Calculated properties

With PBEsol+SOC, we obtain for monoclinic MnVCo$_{6}$Ga$_{4}$ [C2/m, monoclinic] a density of states within about 0.4 eV of the Fermi level of 0.670 states/eV per atom, a largest spin moment on one atom of 2.973 μB and a largest orbital moment on one atom, in size of 0.021 μB. With vdW-DF-cx, we obtain for Ta3NbS8 [R-3m] a density of states within about 0.4 eV of the Fermi level of 0.460 states/eV per atom. With hybrid DFT (HSE06), we obtain for triclinic BaSrPd$_{4}$Sn$_{4}$ [P$\bar{1}$, triclinic] a density of states within about 0.4 eV of the Fermi level of 0.365 states/eV per atom. With optB86b-vdW, we obtain for ZrNbMoN3 [P-3m1] a density of states within about 0.4 eV of the Fermi level of 0.420 states/eV per atom. With optB88-vdW, we obtain for Mg2CaBN3 [P63/mmc] (-1.5% biaxial strain in the (0001) plane) a density of states within about 0.4 eV of the Fermi level of 0.199 states/eV per atom, an energy relative to the unstrained cell of 3.727 meV/atom and a mean in-plane stress, positive in tension of -2.814 GPa. With r²SCAN+rVV10, we obtain for monoclinic Sr$_{3}$Ca$_{3}$CoCu$_{2}$Al$_{3}$ [Cm, monoclinic] (under 0.5 GPa) a density of states within about 0.4 eV of the Fermi level of 0.838 states/eV per atom. With DFT (LDA), we obtain for tetragonal HfZrSc$_{2}$Ga$_{4}$Sb$_{4}$ [I4mm, tetragonal] a density of states within about 0.4 eV of the Fermi level of 0.534 states/eV per atom. With hybrid DFT (HSE06), we obtain for orthorhombic TiSe [Pnma, orthorhombic] a density of states within about 0.4 eV of the Fermi level of 0.385 states/eV per atom. Calculations on monoclinic Sc$_{4}$PbGe$_{3}$ [Cm, monoclinic] with DFT (r2SCAN) yield a density of states within about 0.4 eV of the Fermi level of 0.506 states/eV per atom, a highest zone-centre vibration of the computed cell of 272.8 cm⁻¹ and an energy of mixing from ScPb and ScGe in the Cmcm structure of 67.18 meV/atom. With r²SCAN+D3(BJ), we obtain for trigonal Zr$_{2}$Pt$_{2}$Se$_{7}$Te [P3m1, trigonal] (+1.5% strain along [1$\bar{1}$00], no Poisson relaxation) a density of states within about 0.4 eV of the Fermi level of 0.194 states/eV per atom, an energy relative to the unstrained cell of 2.226 meV/atom and a uniaxial stress, positive in tension of 1.967 GPa. Calculations on orthorhombic MoCu$_{2}$Al [Cmmm, orthorhombic] with hybrid DFT (HSE06) yield a density of states within about 0.4 eV of the Fermi level of 0.219 states/eV per atom. With DFT (r2SCAN), we obtain for trigonal AlAu [P$\bar{3}$m1, trigonal] ((4+4) SL) (remark: doubtful) a density of states within about 0.4 eV of the Fermi level of 0.301 states/eV per atom. With WC, we obtain for monoclinic Hf$_{2}$TaNbSiGe [C2/c, monoclinic] a density of states within about 0.4 eV of the Fermi level of 0.493 states/eV per atom. With optB86b-vdW, we obtain for tetragonal CdMnSn [P4/nmm, tetragonal] (remark: not the ground state) a density of states within about 0.4 eV of the Fermi level of 0.733 states/eV per atom and a largest spin moment on one atom of 3.326 μB. Calculations on orthorhombic ZrMoTe$_{4}$ [Pmmn, orthorhombic] with hybrid DFT (HSE06) yield a density of states within about 0.4 eV of the Fermi level of 0.402 states/eV per atom. With r²SCAN+D3(BJ), we obtain for orthorhombic HfZr$_{3}$Au$_{4}$Al$_{4}$ [Imm2, orthorhombic] a density of states within about 0.4 eV of the Fermi level of 0.331 states/eV per atom. Calculations on Fe6AlGaSi4 [I4/mmm] (+3% uniaxial strain along [001]) with rSCAN yield a density of states within about 0.4 eV of the Fermi level of 0.562 states/eV per atom. Calculations on orthorhombic Ba$_{2}$PtZnSb$_{2}$ [Amm2, orthorhombic] with vdW-DF2 yield a density of states within about 0.4 eV of the Fermi level of 0.428 states/eV per atom. With DFT (r2SCAN), we obtain for orthorhombic WS$_{3}$ [Pmma, orthorhombic] (remark: doubtful) a density of states within about 0.4 eV of the Fermi level of 0.231 states/eV per atom. With r²SCAN+rVV10, we obtain for NbRhCo4 [F-43m] a density of states within about 0.4 eV of the Fermi level of 0.991 states/eV per atom, a spin polarisation near the Fermi level of -59.46 % and a largest spin moment on one atom of 1.895 μB. With HISS, we obtain for monoclinic Ca$_{2}$ZnNi$_{2}$ [C2/m, monoclinic] a density of states within about 0.4 eV of the Fermi level of 0.344 states/eV per atom. Calculations on CdI2-type TiTe$_{2}$ with rVV10 yield a density of states within about 0.4 eV of the Fermi level of 0.577 states/eV per atom. With AM05, we obtain for tetragonal FeCoPt$_{2}$ [P4/mmm, tetragonal] a density of states within about 0.4 eV of the Fermi level of 0.895 states/eV per atom, a spin polarisation near the Fermi level of -40.76 % and a largest spin moment on one atom of 3.015 μB. Calculations on Mo8Si3Ge [P422] with DFT (r2SCAN) yield a density of states within about 0.4 eV of the Fermi level of 0.720 states/eV per atom, a highest zone-centre vibration of the computed cell of 471.5 cm⁻¹ and an energy of mixing from Mo2Si and Mo2Ge in the I4/mcm structure of 5.643 meV/atom. With optB86b-vdW, we obtain for monoclinic HfMg$_{5}$ [P2/m, monoclinic] a density of states within about 0.4 eV of the Fermi level of 0.645 states/eV per atom. With r²SCAN+D3(BJ), we obtain for triclinic Nb$_{2}$TiSnS$_{8}$ [P$\bar{1}$, triclinic] (+1.5% axial strain in the [001] direction) a density of states within about 0.4 eV of the Fermi level of 0.418 states/eV per atom, an energy relative to the unstrained cell of 1.755 meV/atom and a uniaxial stress, positive in tension of 1.815 GPa. With DFT (r2SCAN), we obtain for monoclinic Sn$_{2}$Ge$_{3}$ [C2/m, monoclinic] a density of states within about 0.4 eV of the Fermi level of 0.045 states/eV per atom and a highest zone-centre vibration of the computed cell of 269.0 cm⁻¹. With DFT-PBEsol, we obtain for trigonal Ti$_{5}$HfN$_{6}$ [P$\bar{3}$m1, trigonal] a density of states within about 0.4 eV of the Fermi level of 0.382 states/eV per atom. With r²SCAN+SOC, we obtain for monoclinic Mg$_{6}$Ti$_{2}$NbPb$_{3}$ [C2/m, monoclinic] a density of states within about 0.4 eV of the Fermi level of 0.608 states/eV per atom. Calculations on tetragonal Hf$_{3}$ZrPd$_{2}$ [P4mm, tetragonal] with DFT (r2SCAN) yield a density of states within about 0.4 eV of the Fermi level of 0.645 states/eV per atom and a highest zone-centre vibration of the computed cell of 208.7 cm⁻¹. With optB88-vdW, we obtain for HfCoPt2 [P4/mmm] a density of states within about 0.4 eV of the Fermi level of 0.638 states/eV per atom, a spin polarisation near the Fermi level of -56.64 % and a largest spin moment on one atom of 0.824 μB. Calculations on monoclinic Cu$_{2}$ZrTe$_{3}$ [C2/m, monoclinic] (under 2 GPa) with DFT (r2SCAN) yield a density of states within about 0.4 eV of the Fermi level of 0.098 states/eV per atom.